With r2SCAN meta-GGA, we obtain for CuInZrSe3 in P21/m an elastic constant C46 of 3.8 GPa. With r2SCAN meta-GGA, we obtain for Hf3V2Ga6 in Pmmn (remark: metallic, and in good metals electrons carry most of the heat) a bulk-to-shear modulus ratio of 1.44, a longitudinal sound velocity vL of 4.99 km s⁻¹, a sound velocity vT (shear mode) of 2.99 km s⁻¹, a mean acoustic wave velocity of 3.31 km s⁻¹, a Debye temperature of 386 K and a minimum lattice thermal conductivity of 0.93 W/mK. With r2SCAN meta-GGA, we obtain for CrPd5As in P4/mmm a volume of 16 Å³ per atom. With r²SCAN+U, we obtain for Mg2FeO3 in P-1 an electric field gradient (EFG) Vzz at magnesium nuclei of -0.24 ×10²¹ V/m², an EFG asymmetry (Mg) of 0.43, a size of the Mg NMR quadrupolar coupling CQ of 1.16 MHz, a highest Mg NQR frequency of 0.337 MHz, an electric field gradient (EFG) Vzz at iron nuclei of 18.7 ×10²¹ V/m² and an EFG asymmetry (Fe) of 0.25. Calculations on V₂N (divanadium nitride) in Pbcn with r2SCAN meta-GGA yield a reflectance at a wavelength of 450 nm of 55 %, a reflectance at a wavelength of 550 nm of 58 %, a reflectance at a wavelength of 633 nm of 59 % and a reflectance at a wavelength of 650 nm of 59 %. With r²SCAN+U, we obtain for CrTiMoO6 in P42nm a volume of 11 Å³ per atom. Calculations on NbTe₄ (niobium tetratelluride) in P4/mcc with r²SCAN+rVV10 yield a Nb 4d contribution to N(EF) in states per eV per Nb atom of 0.51, a Te 5s contribution to N(EF) in states per eV per Te atom of 0.012 and a Te 5p contribution to N(EF) in states per eV per Te atom of 0.21. Calculations on KRhO₂ in P6₃/mmc with r2SCAN meta-GGA yield a hole effective mass in the ab plane of 5.2 m0 and an effective mass of holes in the c direction of 5.9 m0. Calculations on SrAgSi in I4̄m2 with r2SCAN meta-GGA yield a real part of the dielectric constant at a wavelength of 633 nm of -2.0 and an ε″(633 nm) of 14. Calculations on ScSe (scandium monoselenide) in P6₃/mmc with r2SCAN meta-GGA yield a nearest-neighbour Sc–Se distance of 2.76 angstrom. Calculations on LiTlSrO₃ in P2₁/m with r2SCAN meta-GGA yield a mean Bader charge on lithium atoms of 0.87 e, a mean Bader charge on thallium atoms of 1.47 e, a mean Bader charge on strontium atoms of 1.60 e and a mean Bader charge on oxygen atoms of -1.31 e. With r2SCAN meta-GGA, we obtain for TiPd₅Al in P4/mmm an elastic constant C11 of 245 GPa, an elastic constant C12 of 129 GPa, an elastic constant C13 of 137 GPa, an elastic constant C33 of 229 GPa, an elastic constant C44 of 87.4 GPa and an elastic constant C66 of 94.2 GPa. With r2SCAN meta-GGA, we obtain for Ba₂GaSn₂ in C2/m a number of 5p electrons per barium atom in filled states of 6.0, an occupied Ba 5p band center relative to the Fermi level of -14.14 eV, a number of 4s electrons per gallium atom in filled states of 1.3, an occupied Ga 4s band center relative to the Fermi level of -6.44 eV, a number of 4p electrons per gallium atom in filled states of 2.4 and an occupied Ga 4p band center relative to the Fermi level of -3.06 eV. With r2SCAN meta-GGA, we obtain for MgZr7 in Fm-3m a volume of 23 Å³ per atom. With r2SCAN meta-GGA, we obtain for K2SnCl4·H2O in Pnma an elastic constant C11 of 34.1 GPa, an elastic constant C12 of 10.9 GPa, an elastic constant C13 of 4.1 GPa, an elastic constant C22 of 31.3 GPa, an elastic constant C23 of 11.3 GPa and an elastic constant C33 of 15.8 GPa. With r2SCAN meta-GGA, we obtain for TaNbIr₂ in P4/mmm a ⟨ε2^inter⟩ (800–2500 nm) of 15. Calculations on RbTl2SbO4 in Cm with r2SCAN meta-GGA yield an average Bader volume of Rb of 27.1 Å^3, an average Bader volume of Tl of 33.5 Å^3, an average Bader volume of Sb of 13.8 Å^3 and an average Bader volume of O of 18.1 Å^3. Calculations on GeOSe in C2 with r²SCAN+rVV10 shifted to the HSE06 gap yield a static index of refraction (electronic only) of 2.15, an optical dielectric constant of 4.61, a n(589 nm) of 2.25, a long-wavelength Δn of 0.465, a double refraction for 589 nm light of 0.558 and an Abbe number Vd of 14. Calculations on Rb₂BeGeCl₆ in R3m with r²SCAN+rVV10 yield a conduction-band effective mass parallel to the ab plane of 0.60 m0 and a me*[001] of 0.52 m0. With r²SCAN+rVV10, we obtain for Y₃Sb₂Se in P3̄m1 a volume of 28 Å³ per atom. Calculations on LaNi₄Zn₈ in I4/mmm with r2SCAN meta-GGA yield a mean Bader charge on lanthanum atoms of 1.45 e, a mean Bader charge on nickel atoms of -0.40 e and a mean Bader charge on zinc atoms of 0.02 e. Calculations on LaCeY2N4 in P2/m with r2SCAN meta-GGA yield a La 5d contribution to N(EF) in states per eV per La atom of 0.20, a La 4f contribution to N(EF) in states per eV per La atom of 0.029, a Ce 5d contribution to N(EF) in states per eV per Ce atom of 0.18, a Ce 4f contribution to N(EF) in states per eV per Ce atom of 2.30, an Y 4d contribution to N(EF) in states per eV per Y atom of 0.15 and a N 2p contribution to N(EF) in states per eV per N atom of 0.036. With r2SCAN meta-GGA, we obtain for Ta₃Ga in I4̄ a nearest-neighbour Ta–Ga distance of 2.63 angstrom. With r²SCAN+rVV10, we obtain for Cs₂CeU₂Se₆ in C2/m a hole mass along the b-axis of 2.5 m0 and a hole effective mass along the a axis of 7.0 m0.